Computed values

1. V2CuAl (space group P4/mmm): revTPSS density of states within about 0.2 eV of the Fermi energy 0.880 states/eV per atom, ⟨vF⟩ 3.104 10⁵ m/s
2. NaScPb2O6 (space group R3): HSE06 theoretical electronic band gap 2.0 eV